Simulation summary

[SevenNet-0 (machine-learned potential)] Mg4Pt2GaSn in P-6m2, +0.5% uniaxial strain along [1-100]: energy relative to the unstrained cell = 0.085 meV/atom, uniaxial stress, positive in tension = 0.290 GPa
[r²SCAN] NiAg2Cu4 in R3m: lattice constant a = 2.666 Å, lattice constant c = 44.71 Å, density = 9.565 g/cm³, mean distance to the nearest neighbour = 2.541 Å, shortest distance from Ni to its first shell of neighbours = 2.468 Å, longest distance from Ni to its first shell of neighbours = 2.702 Å
[PBEsol] CsKNaP in P-3m1: mean electron effective mass = 0.15 electron masses
[PBEsol] MgLa2C2 in I4/mmm: volume = 20.6 Å³ per atom
[PBEsol] Sr2Ga2Bi in Cmmm, +3% biaxial strain parallel to (001), zero out-of-plane strain: density of states within about 0.2 eV of the Fermi level = 0.619 states/eV per atom, energy relative to the unstrained cell = 15.02 meV/atom, mean in-plane stress, positive in tension = 2.546 GPa
[LDA] VMo2TaSe8 in P3m1, uniaxially strained by +1.5% along [11-20], zero transverse strain: density of states within about 0.4 eV of the Fermi level = 0.329 states/eV per atom, spin polarisation near the Fermi level = -9.96 %, largest spin moment on one atom = 0.883 μB
[r²SCAN] YMnFeSi2 in F222, under 12 GPa: density of states within about 0.4 eV of the Fermi level = 0.497 states/eV per atom, spin polarisation near the Fermi level = -30.72 %, largest spin moment on one atom = 2.311 μB
[HSE06] Pd2AsTe3 in P-3m1: volume = 23.0 Å³ per atom
[SevenNet-0 (machine-learned potential)] CaSb2O4 in I4/mmm: lowest optical phonon at the zone centre (negative if imaginary) = -222.9 cm⁻¹
[PBEsol] NbAg2 in P6/mmm, lattice parameters set to NbCu2 values: bulk modulus = 436 GPa
[mBEEF] CoIn2 in Fddd, under 10 GPa: density of states within about 0.4 eV of the Fermi level = 0.762 states/eV per atom
[HSE06] Pb3Sn2BeTe6 in C2/m: calculated smallest direct gap = 0.562 eV
[BEEF-vdW] Ti3Co3NiPtAl2 in Cm, [010] axis strained uniaxially by -3.6%: net magnetic moment = 0.18 μB per atom
[AM05] PtAg3Cu4 in Pmm2, (010)-plane biaxial strain: -0.75%: density of states within about 0.2 eV of the Fermi level = 0.247 states/eV per atom
[PBEsol] Mg2ScHg in I4/mmm: volume = 21.1 Å³ per atom
[HSE06] Cd3CaO4 in Cmmm: longest distance from Cd to its first shell of neighbours = 2.376 Å
[r²SCAN] TiTa2Nb6 in P-31m, lattice parameters set to TiTa2Mo6 values: mean distance to the nearest neighbour = 2.712 Å, mean distance from the Nb site to its 14 nearest neighbours = 2.947 Å
[r²SCAN] Sc4PAsBi2 in Cmmm, P2/m order with 62% unlike pairs: volume = 23.5 Å³ per atom
[N12] L12 NbCo3, [001] axis strained uniaxially by +1.6%: volume = 11.6 Å³ per atom
[r²SCAN] ZrCo5 in F-43m, [111] axis strained uniaxially by -2.4%: density of states within about 0.2 eV of the Fermi level = 1.012 states/eV per atom, spin polarisation near the Fermi level = -61.82 %, largest spin moment on one atom = 1.879 μB, orbital moment of the most magnetic element = 0.084 μB, energy relative to the unstrained cell = 4.912 meV/atom, uniaxial stress, positive in tension = -4.829 GPa
[r²SCAN] CaCuSb2 in P4/nmm: volume = 24.1 Å³ per atom
[r²SCAN] NbGe2O6 in P-31m (remark: doubtful: a missing or small moment may come from starting with too little spin, or none): bulk modulus = 248 GPa
[LDA (VWN)] TiIrGe in P-62m (remark: doubtful: it includes the strain energy of another functional's geometry): energy relative to the Pnma structure = 18.16 meV/atom
[PBEsol] Cu8In2SnPbSb4 in Cmmm (remark: doubtful: it relaxed to a cell whose proportions differ from the given one's by over 8%): formation energy = 0.21 eV per atom
[LDA] SrNiGa6 in P4/mmm: formation energy = -0.43 eV per atom
[HSE06] UCuP2 in I4/mmm, (001)-plane biaxial strain: +4.5%: density of states within about 0.2 eV of the Fermi level = 0.229 states/eV per atom, spin polarisation near the Fermi level = 23.34 %, largest spin moment on one atom = 1.932 μB
[TM] AuIn2 in Fm-3m, +3% biaxial strain parallel to (110), zero out-of-plane strain: density of states within about 0.2 eV of the Fermi level = 0.361 states/eV per atom, mean Fermi velocity = 11.39 10⁵ m/s, mean in-plane stress, positive in tension = 4.117 GPa
[r²SCAN] ordered In2Se0.5S0.5 in R-3m: volume = 26.5 Å³ per atom
[PBEsol] InGa2Sc3N6 in Amm2, (001)-plane biaxial strain: -1%: mean electron effective mass = 0.11 electron masses
[rVV10] TiRh2Al in Fm-3m, lattice parameters set to TiCo2Al values: bulk modulus = 355 GPa
[EAM (force field)] MgTaPt6 in P4/mmm: shear modulus (Hill average) = 29.46 GPa, Young's modulus (Hill average) = 83.87 GPa, elastic constant C11 = 195.9 GPa, elastic constant C12 = 175.1 GPa, elastic constant C13 = 173.1 GPa, elastic constant C33 = 205.1 GPa
[optB88-vdW] TlNO2 in P3121, (0001)-plane biaxial strain: -1.2%: mean electron effective mass = 1.08 electron masses